With DFT-PBEsol, we obtain for a neutral Ge interstitial in Sn5GeSi4 (Cm) (30-atom cell) a density of states within about 0.4 eV of the Fermi level of 0.365 states/eV per atom.
With DFT (LDA), we obtain for TiMoS2Se2 (P-6m2) a density of states within about 0.4 eV of the Fermi level of 0.392 states/eV per atom.
With DFT-r2SCAN, we obtain for the neutral V_N defect (next to 2 Hf and 4 Zr) in ZrHfN₂ (#2) (calculated in a cell of 32 atoms) a density of states within about 0.4 eV of the Fermi level of 0.323 states/eV per atom.
Calculations on the P_O defect (next to 1 Pd) in PdBa₂O₃ (#71) (substitution level 1/15) with DFT (LDA) yield a density of states within about 0.4 eV of the Fermi level of 0.331 states/eV per atom.